Simulation summary

CuPt-ordered InP0.5As0.5 (R3m), neutral P self-interstitial, 28-atom cell / PBE+D4 / computed HOMO-LUMO energy gap ΔE_HL: 0.000 eV
beta-Ge3N4 (P63/m), C atom occupying a N lattice site (site 1 of 2), 1 in 24 / B3LYP / computed HOMO-LUMO energy gap ΔE_HL: 2.730 eV / net magnetic moment of the simulation cell (spin only): 1 μ_B / largest local spin magnetic moment μ_spin: 0.409 μ_B
YScAl4N6 (Cm), C atom occupying a N lattice site (next to 2 Al), 8.33% C / PBEsol0 / computed HOMO-LUMO energy gap ΔE_HL: 2.038 eV / net magnetic moment of the simulation cell (spin only): 1 μ_B / largest local spin magnetic moment μ_spin: 0.350 μ_B
Te5Se (C2), Sb atom occupying a Se lattice site, 1 in 6 / DFT-PBEsol / computed HOMO-LUMO energy gap ΔE_HL: 0.000 eV